First-principles data

Compound & System & Functional & Remark & ΔE$_{B}$(O 1s, initial state) with respect to the pristine-film O average [eV] & Defect-induced initial-state shift in the O 1s binding energy of the same atom [eV] \\
\hline
amorphous indium gallium zinc oxide with an atomic ratio of In:Ga:Zn = 5:1:6 & O atom (bonded to 2 In and 2 Zn; 2.41 Å from the defect) at interstitial H (charge -1; as H on metal; nearest metals Zn at 1.6 Å, Zn at 1.9 Å, In at 2.0 Å, Zn at 2.2 Å and In at 3.4 Å) & DFT (r2SCAN) & not checked against measurements; a learned potential made the glass; usually not the lowest form at this charge; without the cell's charged background, about 0.2 eV higher per unit of positive charge; with the core hole its sign may differ & -0.53 & -0.25 \\
amorphous In-Ga oxide (In:Ga = 3:1) & O atom (bonded to 4 In; 2.98 Å from the defect) at interstitial H (charge +1; as a hydroxyl; nearest metals Ga at 2.4 Å, In at 2.6 Å, In at 2.7 Å, In at 2.8 Å and In at 3.1 Å) & DFT (r2SCAN) & not checked against measurements; a learned potential made the glass; without the cell's charged background, about 0.2 eV higher per unit of positive charge; with the core hole its sign may differ & 0.34 & -0.02 \\
a-InGaZnO$_{4}$ (cooling rate 3 K/ps) & O atom (bonded to 1 In, 1 Ga and 1 Zn; 3.31 Å from the defect) at an O vacancy with one H 2.1 Å away (charge -1; as H on metal; the missing O was bonded to 2 In, 1 Ga and 1 Zn; the metals nearest to the vacant site are In at 1.3 Å, In at 2.1 Å, Ga at 2.3 Å, Zn at 2.7 Å and Ga at 3.4 Å) & DFT (r2SCAN) & not checked against measurements; a learned potential made the glass; metals trap two of the electrons, and in HSE06 such forms are almost never as stable as charge +1; without the cell's charged background, about 0.2 eV higher per unit of positive charge; with the core hole its sign may differ & 0.09 & 0.13 \\
amorphous GaZnO_x (Ga/Zn = 2/1) & O atom (bonded to 2 Ga and 1 Zn; 3.35 Å from the defect) at an O vacancy (charge +2; the missing O was bonded to 2 Ga and 1 Zn; nearest metals Zn at 1.9 Å, Ga at 2.5 Å, Ga at 2.8 Å, Ga at 2.8 Å and Ga at 3.2 Å) & DFT (r2SCAN) & not checked against measurements; a learned potential made the glass; without the cell's charged background, about 0.2 eV higher per unit of positive charge; with the core hole its sign may differ & 0.30 & 0.04 \\